Calculated properties

Rb2TiCl6 (P-3m1)
functional: PBEsol
remark: without LO-TO splitting
highest zone-center phonon: 324 cm-1

V5Os (Cmmm)
functional: r2SCAN
volume: 13.2 Å³/atom

Cd3Hg3Se5Te (P3m1), biaxial ε_∥ = -1.5%, (10-10) plane
functional: r²SCAN+D4+SOC
volume: 29.3 Å³/atom

RbScIn2Cl6 (R3)
functional: SevenNet-l3i5 (machine-learned potential)
lowest optical phonon at the zone centre (negative if imaginary): 29.78 cm⁻¹

VSi5C6 (P3m1)
functional: PET-OMat-S (machine-learned potential)
remark: without LO-TO splitting
highest zone-center phonon: 881 cm-1

W2HfSi2C5 (P3m1)
functional: PBEsol
remark: without LO-TO splitting
highest zone-center phonon: 827 cm-1

Sr6Bi3IBr2 (C2/m)
functional: HSE06
volume: 39.5 Å³/atom

TiCu3 (P4/mmm)
functional: TM
remark: doubtful
density of states within about 0.4 eV of the Fermi level: 1.278 states/eV per atom
spin polarisation near the Fermi level: 16.73 %
largest spin moment on one atom: 0.568 μB

YAu2Ga2 (I4/mmm)
functional: HSE06
volume: 19.8 Å³/atom

Sc2ZnHfO6 (R3)
functional: PBEsol
remark: without LO-TO splitting
highest zone-center phonon: 670 cm-1

Na4Br2IClF4 (Amm2)
functional: r2SCAN
static dielectric constant: 5.0

MgGa2Se4 (P-42m)
functional: HISS
remark: without LO-TO splitting
highest zone-center phonon: 301 cm-1

Mg2Pd2Al (Immm)
functional: WC
remark: doubtful: it includes the strain energy of another functional's geometry
formation energy: -0.65 eV/atom

AuGeAs (P3m1)
functional: PBEsol
remark: without LO-TO splitting
highest zone-center phonon: 153 cm-1

Zn3Cd2S2Te3 (Cm)
functional: Stillinger-Weber (force field)
bulk modulus: 64 GPa

MgLaNi2Si2 (P-3m1)
functional: r2SCAN
resistivity times mean free path, ρλ (along c): 18.15 10⁻¹⁶ Ω m²